DFT results

| Compound | Case | Functional | Remark | Result |
|---|---|---|---|---|
| bare TiN(100) slab | reaction Ru(tmm)(CO)3 → Ru(tmm)(CO)2* + CO* (Ru(tmm)(CO)3 = tricarbonyl(trimethylenemethane)ruthenium) at a full inhibitor layer of diethyl disulfide (bound by Et2S2 → 2 C2H5S*; 2.8 per nm²), simulation cell cross-section 1.78 nm² | r²SCAN+rVV10 | - | Ru–C distance between the reacting atoms in the transition state 4.14 Å; C–Ti distance between the reacting atoms in the transition state 2.71 Å |
| bare Cu(111) surface | reaction Ru(chd)(CO)3 → Ru(chd)(CO)2* + CO* (Ru(chd)(CO)3 = tricarbonyl(1,3-cyclohexadiene)ruthenium) at a full inhibitor layer of 3-hexyne (bound by hexyne → C6H9* + ½ H2; 2.7 per nm²), simulation cell cross-section 1.48 nm² | r²SCAN+rVV10 | - | Ru–C distance between the reacting atoms in the transition state 2.41 Å; Ru–Cu distance between the reacting atoms in the transition state 5.54 Å; C–Cu distance between the reacting atoms in the transition state 3.73 Å |
| bare Ir(111) | reaction Ru(tmm)(CO)3 → Ru(tmm)(CO)2* + CO* (Ru(tmm)(CO)3 = tricarbonyl(trimethylenemethane)ruthenium) at a full inhibitor layer of (dimethylamino)trimethylsilane (bound by SiMe3(NMe2) → SiC5H14N* + ½ H2; 1.9 per nm²), 1.59 nm² cell | r²SCAN+rVV10 | the inhibitors move aside, over an unknown barrier | Ru–C distance between the reacting atoms in the transition state 2.71 Å; Ru–Ir distance between the reacting atoms in the transition state 2.74 Å; C–Ir distance between the reacting atoms in the transition state 1.86 Å |
| bare Ru(0001) surface | reaction Ru(tmm)(CO)3 → Ru(tmm)(CO)2* + CO* (Ru(tmm)(CO)3 = tricarbonyl(trimethylenemethane)ruthenium) at a full inhibitor layer of 1-octanethiol (bound by OctSH → C8H17S* + ½ H2; 5.7 per nm²), simulation cell cross-section 1.57 nm² | r²SCAN+rVV10 | an unconfirmed saddle; the inhibitors move aside, over an unknown barrier | shorter reacting Ru-C distance at the transition state 2.57 Å; longer forming-or-breaking Ru-C distance at the TS 3.83 Å; reacting Ru–Ru distance in the transition state 2.71 Å |